vdW-DF2 run on orthorhombic N1 O2 Sr1 Ta1 [No. 46] (remark: doubtful: it includes the strain energy of another functional's geometry) finished: energy of formation = -2.78 eV per atom
r²SCAN run on InHfTi2N4 [P2/m] finished: density = 8.479 g/cm³, mean distance to the nearest neighbour = 2.194 Å, lattice constant a = 5.428 Å, lattice constant b = 3.127 Å, lattice constant c = 5.456 Å, β of the conventional cell = 109.7 °